ScAlO3 [I4/mcm] / GW (G₀W₀@PBE) / computed smallest direct gap 4.843 eV
Ba2CuCl4I2 [I4/mmm] / LDA (remark: doubtful: it includes the strain energy of another functional's geometry) / formation energy -1.81 eV per atom
ZrTi3N4 [C2/m], +3% biaxial strain in the (010) plane / GGA-PBE / longest distance from Ti to its first shell of neighbours 2.358 Å / strain normal to the (010) plane -1.804 %
CaAu5 [P6/mmm], in the BaAu5 lattice / GGA-PBEsol (remark: doubtful) / density of states within about 0.2 eV of the Fermi level 0.393 states/eV per atom
half-Heusler MgCuBi / GGA-PBEsol / computed band gap 0.00 eV
In2GaPAs2 [P-4m2] / GGA-PBEsol (remark: doubtful: the gap is so narrow that the bands may be crossed or inverted) / computed smallest direct gap 0.039 eV
FeAuSi2 [Pmn2_1] / PET-OMat-S (machine-learned potential) / lowest optical phonon at the zone centre (negative if imaginary) 65.53 cm⁻¹
BaSrMn2O6 [P-6m2], ferromagnetic configuration / HSE / magnetic moment 0.60 μB per atom
AgCdMnF6 [C2/c] / PBE+U / magnetic moment 0.44 μB per atom
FePtSi [Fdd2] / GGA-PBE / largest spin moment on one atom 2.200 μB
Sn2ZrTiO6 [Fm-3m] / SevenNet-0 (machine-learned potential) / formation energy -2.25 eV per atom
InGaO3 [R-3], +1.6% biaxial strain in the (0001) plane / GGA-PBEsol / electron effective mass 0.17 electron masses